Pb6Si3C (R3m); LDA (remark: doubtful: it includes the strain energy of another functional's geometry); formation energy: 0.8 eV/atom
InPS (C2/m); optB88-vdW (remark: doubtful); hole mass (harmonic mean over directions): 0.950 m_e
Co6Li2CdSi3 (Cmmm); PET-OMat-S (machine-learned potential); volume: 12 Å³/atom
BaMgAu2Zn (F222), F222 ordering; PET-OMat-S (machine-learned potential); volume: 25 Å³/atom